Calculated properties

Cu<sub>4</sub>SnGeS<sub>6</sub> in Cm by HSE12 → mixing energy relative to Cu<sub>2</sub>GeS<sub>3</sub> and Cu<sub>2</sub>SnS<sub>3</sub> in the Imm2 structure 1.718 meV per atom